First-principles data

Ga2Al2NP3 [P3m1] | SevenNet-l3i5+D3(BJ) (machine-learned potential) | lowest optical-branch frequency at the BZ center (negative for an imaginary mode) 63.64 cm^-1
Ag<sub>2</sub>LaZn [R-3m] | PBEsol | lowest optical-branch frequency at the BZ center (negative for an imaginary mode) 33.64 cm^-1
Hf<sub>3</sub>Pd<sub>5</sub> [P4/mmm] | PBEsol | lowest optical-branch frequency at the BZ center (negative for an imaginary mode) 53.90 cm^-1
GaMn<sub>2</sub>Mo [P4/mmm] | SevenNet-0 (machine-learned potential) | lowest optical-branch frequency at the BZ center (negative for an imaginary mode) 120.4 cm^-1
AlFeMnW [F-43m] | MACE-MPA-0 (machine-learned potential) | lowest optical-branch frequency at the BZ center (negative for an imaginary mode) 164.1 cm^-1
CdSbO2F [P21/m] | rVV10 | lowest optical-branch frequency at the BZ center (negative for an imaginary mode) -35.76 cm^-1
IO<sub>2</sub>PbSb [P2<sub>1</sub>/m] | PBEsol | lowest optical-branch frequency at the BZ center (negative for an imaginary mode) 50.45 cm^-1
HfPtSi<sub>2</sub> [Pmn2<sub>1</sub>] | PET-OMat-S (machine-learned potential) | lowest optical-branch frequency at the BZ center (negative for an imaginary mode) 73.11 cm^-1
Co<sub>3</sub>Fe<sub>2</sub>Mn [P4/mmm] | MACE-MPA-0 (machine-learned potential) | lowest optical-branch frequency at the BZ center (negative for an imaginary mode) 142.4 cm^-1
GaRhRuZr [F-43m] | PET-OMat-S (machine-learned potential) | lowest optical-branch frequency at the BZ center (negative for an imaginary mode) 172.5 cm^-1
F<sub>2</sub>NiPd [R-3m] | PBEsol | lowest optical-branch frequency at the BZ center (negative for an imaginary mode) 49.70 cm^-1
GaLaNi [P6<sub>3</sub>/mmc] | PET-OMat-S (machine-learned potential) (remark: doubtful: it relaxed to a cell whose proportions differ from the given one's by over 8%) | lowest optical-branch frequency at the BZ center (negative for an imaginary mode) 74.96 cm^-1